Within r2SCAN meta-GGA, ZrPtAl intermetallic [P$\bar{6}$2m] (uniaxially strained by -2% along [1$\bar{1}$00]) is found to have an average transverse strain of 0.792 %.
Within r2SCAN meta-GGA, PbZrO$_3$ (lead zirconium oxide) [R$\bar{3}$] (uniaxially strained by +1.5% along [0001]) is found to have an average transverse strain of -0.126 %.
TiTa$_7$ intermetallic [P4/mmm] (uniaxially strained by +1% along [001]) was studied in r2SCAN meta-GGA, where its average transverse strain equals -0.377 %.
C$_{24}$H$_{16}$F$_4$I$_2$N$_2$ [P$\bar{1}$] (uniaxially strained by -1.2% along [010]) was studied in rVV10 (remark: doubtful: the cells may differ in a second way, such as a distortion that only some of them made, so their differences needn't come from the stated change), where its average transverse strain equals 0.826 %.
Within HSE06 hybrid DFT, ordered Mg$_{0.2}$Cd$_{0.4}$Hg$_{0.4}$Te [I$\bar{4}$m2] (uniaxially strained by -1% along [001]) is found to have an average transverse strain of 0.394 %.
magnesium indium tin antimonide (MgInSnSb) [P4mm] (uniaxially strained by -1.5% along [001]) was studied in r2SCAN meta-GGA, where its average transverse strain equals 0.472 %.
Within r2SCAN meta-GGA, Ba$_2$Mg$_4$GaSn$_3$ intermetallic [P$\bar{4}$m2] (uniaxially strained by +0.5% along [001]) is found to have an average transverse strain of -0.160 %.
Within r2SCAN+D3(BJ), 1T-niobium(IV) telluride (uniaxially strained by -1.6% along [11$\bar{2}$0]) is found to have an average transverse strain of 0.429 %.
TaFe$_6$Ga intermetallic [P4/mmm] (uniaxially strained by +1.5% along [001]) was studied in DFT (PBEsol), where its average transverse strain equals -0.567 %.
manganese iron selenide (MnFeSe$_2$) [P$\bar{4}$m2] (uniaxially strained by +3% along [001]) was studied in r2SCAN+D3(BJ), where its average transverse strain equals -0.220 %.
SrTlO$_6$I [P312] (uniaxially strained by -1% along [1$\bar{1}$00]) was studied in HSE06 hybrid DFT, where its average transverse strain equals 0.390 %.
ZrIr$_2$SiGe [I4mm] (uniaxially strained by -3% along [001]) was studied in r2SCAN meta-GGA, where its average transverse strain equals 0.915 %.